Computed values

With MS0, we obtain for the Zn3Hg2S2Te3(010) surface (space group Imm2) (film 4.2 angstroms in thickness) a CBM depth below vacuum of 3.53 eV.
With HSE06, we obtain for the ZnGdPO(11-20) surface (space group R-3m) (film 5.8 angstroms in thickness) a CBM depth below vacuum of 2.66 eV.